Calculations on CSi5 (space group No. 155) (-1% biaxial strain in the (0001) plane) with HSE06 yield a (0001) out-of-plane strain of 0.219 %.
With r2SCAN, we obtain for InScZnO4 (space group No. 160) (+2% biaxial strain in the (0001) plane) a (0001) out-of-plane strain of -1.735 %.
With PBEsol, we obtain for CoPd5 (space group No. 187) (+0.8% biaxial strain in the (0001) plane) a (0001) out-of-plane strain of -0.687 %.
With r2SCAN, we obtain for TiIn2AlO6 (space group No. 146) (+2% biaxial strain in the (0001) plane) a (0001) out-of-plane strain of -2.059 %.
Calculations on Ta2WVTe8 (space group P3m1) (-1.6% biaxial strain in the (0001) plane) with r2SCAN+rVV10 yield a (0001) out-of-plane strain of 0.637 %.
With r2SCAN+D3(BJ), we obtain for HfTiVTe6 (space group P3m1) (-0.8% biaxial strain in the (0001) plane) a (0001) out-of-plane strain of 0.658 %.
With PBEsol, we obtain for PdNi2 (space group No. 164) (+0.75% biaxial strain in the (0001) plane) a (0001) out-of-plane strain of -0.549 %.
With r2SCAN, we obtain for In2Ga2BAs5 (space group No. 160) (-3% biaxial strain in the (0001) plane) a (0001) out-of-plane strain of 1.450 %.
Calculations on HfVSn2S8 (space group No. 156) (+1% biaxial strain in the (0001) plane) with rev-vdW-DF2 yield a (0001) out-of-plane strain of -0.839 %.
With r2SCAN, we obtain for BaZn2As2 (space group No. 164) (+1% biaxial strain in the (0001) plane) a (0001) out-of-plane strain of -0.533 %.
With PBEsol, we obtain for Gd2CN2O2 (space group P-3m1) (+0.8% biaxial strain in the (0001) plane) a (0001) out-of-plane strain of -0.617 %.
Calculations on NbTe2 (space group No. 194) (+1% biaxial strain in the (0001) plane) with r2SCAN+D3(BJ) yield a (0001) out-of-plane strain of -0.765 %.
Calculations on Hf3C2Sb (space group No. 194) (+1.5% biaxial strain in the (0001) plane) with r2SCAN yield a (0001) out-of-plane strain of -1.048 %.
Calculations on PbSiP2 (space group No. 156) (-1.5% biaxial strain in the (0001) plane) with rev-vdW-DF2 yield a (0001) out-of-plane strain of 0.409 %.
With HSE06+D3, we obtain for Ga6Al2Se5S3 (space group No. 156) (-1.5% biaxial strain in the (0001) plane) a (0001) out-of-plane strain of 0.922 %.
With r2SCAN, we obtain for SrAuAs (space group P-6m2) (+1.6% biaxial strain in the (0001) plane) a (0001) out-of-plane strain of -0.918 %.
Calculations on RuAg2Cu3 (space group No. 156) (+1.2% biaxial strain in the (0001) plane) with PBEsol yield a (0001) out-of-plane strain of -0.899 %.
With r2SCAN, we obtain for MgZn6Se5Te2 (space group No. 160) (-1.6% biaxial strain in the (0001) plane) a (0001) out-of-plane strain of 0.978 %.
Calculations on BTe3O3F15 (space group No. 176) (+3% biaxial strain in the (0001) plane) with HSE06+D3 yield a (0001) out-of-plane strain of -0.005 %.
Calculations on Ga7AlSe5S3 (space group No. 156) (+0.75% biaxial strain in the (0001) plane) with HSE06+D3 yield a (0001) out-of-plane strain of -0.382 %.
Calculations on MgCd3SSe3 (space group P3m1) (-1.5% biaxial strain in the (0001) plane) with HSE06 yield a (0001) out-of-plane strain of 1.316 %.
With r2SCAN+D3(BJ), we obtain for Nb2Re2S5Te3 (space group No. 156) (+1% biaxial strain in the (0001) plane) a (0001) out-of-plane strain of -0.629 %.
Calculations on Ca3Ag2Sn2As4 (space group No. 164) (-0.5% biaxial strain in the (0001) plane) with r2SCAN+rVV10 yield a (0001) out-of-plane strain of 0.322 %.
With PBEsol, we obtain for Ta8NiC4S8 (space group R-3m) (+1% biaxial strain in the (0001) plane) a (0001) out-of-plane strain of -0.773 %.
Calculations on HfCoNiSi3 (space group No. 160) (+1.5% biaxial strain in the (0001) plane) with r2SCAN yield a (0001) out-of-plane strain of -1.320 %.
Calculations on In5GaP6 (space group P3m1) (-1% biaxial strain in the (0001) plane) with r2SCAN yield a (0001) out-of-plane strain of 0.521 %.
Calculations on Sr3Sb2O8 (space group No. 166) (-1% biaxial strain in the (0001) plane) with r2SCAN yield a (0001) out-of-plane strain of 0.613 %.
With r2SCAN, we obtain for HfPd4Al3 (space group No. 166) (-2% biaxial strain in the (0001) plane) a (0001) out-of-plane strain of 2.739 %.
With HSE06, we obtain for 6H-Ba3SrTa2O9 (+2.4% biaxial strain in the (0001) plane) a (0001) out-of-plane strain of -2.793 %.
With HSE06, we obtain for La3LuSc2O9 (space group No. 156) (-1% biaxial strain in the (0001) plane) a (0001) out-of-plane strain of 1.141 %.
With r2SCAN, we obtain for Mn3Cr5Fe3Si5 (space group No. 160) (+3% biaxial strain in the (0001) plane) (remark: doubtful) a (0001) out-of-plane strain of -1.133 %.
Calculations on NaFeAlH6 (space group No. 149) (+0.75% biaxial strain in the (0001) plane) with HSE06 yield a (0001) out-of-plane strain of -0.456 %.